First-principles data

Hg₂PBr (R3m, No. 160), neutral v_Br defect, 28-atom simulation cell by PBE => mean outward shift of the defect site's first shell of neighbours 0.422 Å, largest shift of a host atom 0.526 Å